First-principles data

Calculations on holes in InAl2P3 (space group Cc) with r2SCAN + spin-orbit coupling yield a Seebeck coefficient at 600 K and a carrier concentration of 1e+18 cm⁻³ of 675 uV/K, a Seebeck coefficient at 600 K and a carrier concentration of 1e+19 cm⁻³ of 477 uV/K, a Seebeck coefficient at 600 K and a carrier concentration of 1e+20 cm⁻³ of 284 uV/K and a Seebeck coefficient at 600 K and a carrier concentration of 1e+21 cm⁻³ of 113 uV/K. With r2SCAN + spin-orbit coupling, we obtain for electron transport in K4PbF6 (space group R-3c) (remark: The electrons are so heavy that they may hop rather than move in bands, which the calculation assumes) a Seebeck coefficient at room temperature and a carrier concentration of 1e+18 cm⁻³ of -787 uV/K, a Seebeck coefficient at room temperature and a carrier concentration of 1e+19 cm⁻³ of -588 uV/K, a Seebeck coefficient at room temperature and a carrier concentration of 1e+20 cm⁻³ of -390 uV/K and a Seebeck coefficient at room temperature and a carrier concentration of 1e+21 cm⁻³ of -187 uV/K. Calculations on CsIn(HPO4)2 (space group P-1) with r2SCAN meta-GGA yield an ε_inf of 2.62, an ionic dielectric constant ε_ion of 4.60, a refr. index of 1.62, an optical anisotropy Δn of 0.025, an electronic zero-frequency reflectivity R(0) of 0.056 and an electronic dipole polarizability of 15.5 Å³ per formula unit. Calculations on Ba3Hf2O7 (space group I4/mmm) with r2SCAN meta-GGA yield a single-axis rms displacement u_rms (Ba, 0 K) of 0.036 angstrom, a single-axis rms displacement u_rms (Hf, 0 K) of 0.027 angstrom and a single-axis rms displacement u_rms (O, 0 K) of 0.062 angstrom.